First-principles data

At the MS-PBEl level, Hf₂WSSe₅ [No. 8] shows a density of states within about 0.2 eV of the Fermi level of 0.459 states/eV per atom.
At the DFT-LDA level, CoFeSi [No. 62] shows a density of states within about 0.4 eV of the Fermi level of 1.258 states/eV per atom, a spin polarisation near the Fermi level of -16.24 % and a largest spin moment on one atom of 0.612 μB.
According to HISS+SOC, In₂Cu₉Ge [No. 123] (under biaxial strain of +2% in the (110) plane) has a theoretical band gap of 0.0 eV.
At the r²SCAN0 level, LiLuTe2 [R-3m] shows a theoretical band gap of 2.6 eV.